DFT results

* (101) surface of α-cristobalite SiO2 with 4.9 Q³ silanols/nm², band of the Si-O stretch of OH bonded to Si (mixed with the motion of the slab's own bonds; the higher in wavenumber of 2 such; 2 modes per cell) at the reacting site after the step O-Hf(C5H5)(OH)2* + H2O → O-Hf(OH)3* + CpH (earlier: HfCp(NMe2)3 binds at O-H and loses NMe2 as HNMe2, then H2O replaces the grafted group's NMe2 with OH, releasing HNMe2 (twice)), cell area 1.6 nm²: rev-vdW-DF2 (remark: the product may have lower forms) mean length of the stretching bonds 1.633 Å
* Ru(0001), with a quarter layer of O in hcp hollows (2×2), band of the C-H stretch of CH3 bonded to N (the highest in wavenumber of 3 such; 3 modes per cell) at the reacting site after the step Ti(NMe2)4 → Ti(NMe2)3* + NMe2*, 1.0 nm² cell: rev-vdW-DF2 (remark: the product may have lower forms) mean length of the stretching bonds 1.108 Å
* amorphous InGaZnO4 with 6.9 OH per nm², band of the O-H stretch of hydrogen-bonded OH bonded to Al and In (one mode per cell) at the reacting site after the step O-AlCl2* + H2O → O-AlCl(OH)* + HCl (earlier: AlCl3 monomer binds at O-H and loses Cl as HCl), 1.2 nm² cell: PBEsol (remark: one small patch, and a learned potential made the glass; the product may have lower forms) mean length of the stretching bonds 1.025 Å
* otherwise H-saturated Si(110) surface, band of the Si-H stretch of SiH bonded to three Si (2 modes per cell) at the reacting site after the step PH3(g) → PH2* + H* (at two bonded surface atoms (bare Ge and bare Ge)), cell area 1.3 nm²: r2SCAN+rVV10 (remark: the product may have lower forms) mean length of the stretching bonds 1.492 Å, Cartesian force constant between the bond's two atoms (along the bond) 16.0 eV/Å²